{"formula": "InTi", "sg": "P4/mmm", "xc": "TM", "electronic density of states near the Fermi level (within about 0.2 eV) [states/eV per atom]": 0.784, "mean Fermi velocity ⟨vF⟩ [10⁵ m/s]": 3.722}
{"formula": "AuPtSi2Sr", "sg": "I-4m2", "case": "constrained to the SrAuCuSi2 lattice", "xc": "WC", "electronic density of states near the Fermi level (within about 0.2 eV) [states/eV per atom]": 0.479}
{"formula": "SbScZn2", "sg": "I4/mmm", "xc": "PBEsol", "electronic density of states near the Fermi level (within about 0.2 eV) [states/eV per atom]": 0.600, "mean Fermi velocity ⟨vF⟩ [10⁵ m/s]": 5.767, "intraband plasma frequency ωp (isotropic average) [eV]": 5.744, "Drude plasma frequency for light polarized in the basal plane [eV]": 5.476, "intraband plasma energy for polarisation parallel to the c axis [eV]": 6.246, "⟨ρλ⟩ (orientational average) [10⁻¹⁶ Ω m²]": 9.674}
{"formula": "PtAgCu2", "sg": "Cmmm", "xc": "PBEsol", "electronic density of states near the Fermi level (within about 0.2 eV) [states/eV per atom]": 0.317, "mean Fermi velocity ⟨vF⟩ [10⁵ m/s]": 7.170, "Hill-averaged shear modulus GH [GPa]": 58.26, "modulus of elasticity (Hill average) [GPa]": 158.1, "intraband plasma frequency ωp (isotropic average) [eV]": 6.274, "⟨ρλ⟩ (orientational average) [10⁻¹⁶ Ω m²]": 10.64}
{"formula": "MoS3", "sg": "Imma", "case": "biaxially strained by -2% in the (001) plane", "xc": "HSE06", "electronic density of states near the Fermi level (within about 0.2 eV) [states/eV per atom]": 0.589, "strain energy Es [meV per atom]": 8.746, "avg. in-plane stress (+ = tension) [GPa]": -3.425}
{"formula": "L12 Au3Cu", "case": "+2% biaxial (110) strain at constant perpendicular cell length", "xc": "PBEsol", "remark": "doubtful: the k-mesh, or the interpolation on it, may be too coarse", "electronic density of states near the Fermi level (within about 0.2 eV) [states/eV per atom]": 0.330, "mean Fermi velocity ⟨vF⟩ [10⁵ m/s]": 8.334}
{"formula": "BaPRu", "sg": "P4/nmm", "case": "constrained to the SrRuP lattice", "xc": "LDA", "electronic density of states near the Fermi level (within about 0.2 eV) [states/eV per atom]": 0.736}
{"formula": "orthorhombic Ag3Sn", "case": "biaxially strained by +2% in the (001) plane", "xc": "WC", "electronic density of states near the Fermi level (within about 0.2 eV) [states/eV per atom]": 0.250}
{"formula": "ordered Mo0.5W1.5Ta", "sg": "P-3m1", "xc": "WC", "electronic density of states near the Fermi level (within about 0.2 eV) [states/eV per atom]": 0.446}
{"formula": "Cd3Se2SnTe2", "sg": "Fmm2", "xc": "HSE06", "electronic density of states near the Fermi level (within about 0.2 eV) [states/eV per atom]": 0.107}
{"formula": "Ge2Si4Ta3", "sg": "C222", "xc": "r2SCAN", "electronic density of states near the Fermi level (within about 0.2 eV) [states/eV per atom]": 0.336}
{"formula": "NiP2W", "sg": "P63/mmc", "xc": "SOGGA", "electronic density of states near the Fermi level (within about 0.2 eV) [states/eV per atom]": 0.248}
{"formula": "TeZr", "sg": "P-6m2", "case": "uniaxially strained by +0.75% along [11-20]", "xc": "PBEsol", "electronic density of states near the Fermi level (within about 0.2 eV) [states/eV per atom]": 0.150, "strain energy Es [meV per atom]": 0.414, "uniaxial stress (+ tensile, − compressive) [GPa]": 0.714}
{"formula": "PdRh2Zn3", "sg": "P4/mmm", "case": "biaxially strained by +0.5% in the (100) plane", "xc": "LDA", "electronic density of states near the Fermi level (within about 0.2 eV) [states/eV per atom]": 0.432}
{"formula": "CHf2In MAX phase", "case": "at 4 GPa", "xc": "LDA", "electronic density of states near the Fermi level (within about 0.2 eV) [states/eV per atom]": 0.240}
{"formula": "Mo3Si4Ti3", "sg": "Amm2", "xc": "HISS", "electronic density of states near the Fermi level (within about 0.2 eV) [states/eV per atom]": 0.461}
{"formula": "CaAuInGa", "sg": "C2/m", "case": "at 3 GPa", "xc": "HSE12", "electronic density of states near the Fermi level (within about 0.2 eV) [states/eV per atom]": 0.222}
{"formula": "Al3Ti2", "sg": "P4/m", "xc": "HSE06", "electronic density of states near the Fermi level (within about 0.2 eV) [states/eV per atom]": 0.454}
{"formula": "Cu2SnTe3", "sg": "Imm2", "case": "biaxially strained by +1.6% in the (001) plane", "xc": "r2SCAN-L", "electronic density of states near the Fermi level (within about 0.2 eV) [states/eV per atom]": 0.120}
{"formula": "Zr4PdAu", "sg": "P4/mmm", "xc": "BLYP", "electronic density of states near the Fermi level (within about 0.2 eV) [states/eV per atom]": 0.555}
{"formula": "Mg2AuAg", "sg": "P4/mmm", "xc": "LAK", "electronic density of states near the Fermi level (within about 0.2 eV) [states/eV per atom]": 0.277, "mean Fermi velocity ⟨vF⟩ [10⁵ m/s]": 12.17, "E − E(Fm-3m) [meV per atom]": 18.80}
{"formula": "NiPRh", "sg": "P4/nmm", "xc": "HISS", "electronic density of states near the Fermi level (within about 0.2 eV) [states/eV per atom]": 0.082}
{"formula": "N2TeZr2", "sg": "P63/mmc", "case": "biaxially strained by -1% in the (0001) plane", "xc": "rev-vdW-DF2", "electronic density of states near the Fermi level (within about 0.2 eV) [states/eV per atom]": 0.119}
{"formula": "TaHfMo4", "sg": "P-3m1", "xc": "PBEsol", "electronic density of states near the Fermi level (within about 0.2 eV) [states/eV per atom]": 0.676, "Hill-averaged shear modulus GH [GPa]": 81.67, "modulus of elasticity (Hill average) [GPa]": 218.6, "elastic tensor component C11 [GPa]": 348.6, "elastic tensor component C12 [GPa]": 169.2, "elastic tensor component C13 [GPa]": 182.2}